anisotropic Eliashberg theory in PBEsol run on LiC in No. 63 finished: anisotropic Eliashberg Tc = 10.2 K
anisotropic Eliashberg theory in PBEsol run on Ba₂MgSi in No. 129 finished: anisotropic Eliashberg Tc = 0.0 K
anisotropic Eliashberg theory in PBEsol run on La₂NiPd₅ in No. 123 finished: anisotropic Eliashberg Tc = 0.0 K
anisotropic Eliashberg theory in PBEsol run on LiSrCu₂P₂ in No. 164 finished: anisotropic Eliashberg Tc = 0.0 K
anisotropic Eliashberg theory in PBEsol run on LuAgPb in No. 186 finished: anisotropic Eliashberg Tc = 0.0 K
anisotropic Eliashberg theory in PBEsol run on rock-salt LuBi in Fm-3m finished: anisotropic Eliashberg Tc = 0.0 K
anisotropic Eliashberg theory in PBEsol run on AuBi₂ in No. 205 finished: anisotropic Eliashberg Tc = 1.7 K
anisotropic Eliashberg theory in PBEsol run on YCuSn in No. 186 finished: anisotropic Eliashberg Tc = 0.0 K
anisotropic Eliashberg theory in PBEsol run on TaNb in No. 221 finished: anisotropic Eliashberg Tc = 10.9 K
anisotropic Eliashberg theory in PBEsol run on PtGa in No. 62 finished: anisotropic Eliashberg Tc = 0.3 K; vs measured: PtGa (B20, P213): superconducting temperature = 1.74 K
anisotropic Eliashberg theory in PBEsol run on Pd₂AgH₂ in No. 156 finished: anisotropic Eliashberg Tc = 0.2 K
anisotropic Eliashberg theory in PBEsol run on MgGa₂ in No. 189 finished: anisotropic Eliashberg Tc = 1.2 K
anisotropic Eliashberg theory in PBEsol run on Sc₂ReTc₃ in No. 194 finished: anisotropic Eliashberg Tc = 13.6 K
anisotropic Eliashberg theory in PBEsol run on NbRh in No. 123 finished: anisotropic Eliashberg Tc = 5.8 K; vs measured: superconducting temperature = 3.76 K (L1_0)
anisotropic Eliashberg theory in PBEsol run on Sc₂TcRh in No. 225 finished: anisotropic Eliashberg Tc = 0.7 K
anisotropic Eliashberg theory in PBEsol run on Tc2OsC in P-6m2 finished: anisotropic Eliashberg Tc = 0.4 K
anisotropic Eliashberg theory in PBEsol run on LaIrSi2 in Cmcm finished: anisotropic Eliashberg Tc = 2.1 K; vs measured: superconducting temperature = 2.03 K (oC16 (CeNiSi2 type))
anisotropic Eliashberg theory in PBEsol run on GaAlB in P-3m1 finished: anisotropic Eliashberg Tc = 4.3 K
anisotropic Eliashberg theory in PBEsol run on LiAl₂ in No. 139 finished: anisotropic Eliashberg Tc = 1.0 K
anisotropic Eliashberg theory in PBEsol run on CoAlSi in No. 216 finished: anisotropic Eliashberg Tc = 3.9 K
anisotropic Eliashberg theory in PBEsol run on K₂Hg₇ in No. 164 finished: anisotropic Eliashberg Tc = 1.5 K
anisotropic Eliashberg theory in PBEsol run on Ho₂CBi in No. 194 finished: anisotropic Eliashberg Tc = 1.8 K
anisotropic Eliashberg theory in PBEsol run on TcP in No. 62 finished: anisotropic Eliashberg Tc = 3.1 K
anisotropic Eliashberg theory in PBEsol run on Ti₂Rh in No. 139 finished: anisotropic Eliashberg Tc = 0.0 K
anisotropic Eliashberg theory in PBEsol run on Y₂AsI₂ in No. 164 finished: anisotropic Eliashberg Tc = 0.0 K
anisotropic Eliashberg theory in PBEsol run on La₂Th in No. 164 finished: anisotropic Eliashberg Tc = 10.7 K
anisotropic Eliashberg theory in PBEsol run on Pd2HgPb2Bi in Fmm2 finished: anisotropic Eliashberg Tc = 0.5 K
anisotropic Eliashberg theory in PBEsol run on PaGa3 in Pm-3m finished: anisotropic Eliashberg Tc = 0.2 K
anisotropic Eliashberg theory in PBEsol run on Ti₆AuSb in No. 200 finished: anisotropic Eliashberg Tc = 0.3 K
anisotropic Eliashberg theory in PBEsol run on LuPb3 in Pm-3m finished: anisotropic Eliashberg Tc = 4.0 K
anisotropic Eliashberg theory in PBEsol run on ThAgTl in No. 186 finished: anisotropic Eliashberg Tc = 0.0 K
anisotropic Eliashberg theory in PBEsol run on Ca₂Pd₂Cd in No. 71 finished: anisotropic Eliashberg Tc = 0.0 K